Crystal & Symmetry & Theory & Shear modulus [GPa] & Young's modulus E [GPa] \\
\hline
Al2AcPrO6 & Fm-3m & r²SCAN & 143 & 349 \\
Al2Ca2SiO7 & P21 & r²SCAN & 55 & 141 \\
D023-Ga3Zr & I4/mmm & r²SCAN & 77 & 187 \\
Zr12Sc8KC16S2Cl6 & C2/m & r²SCAN & 40 & 99 \\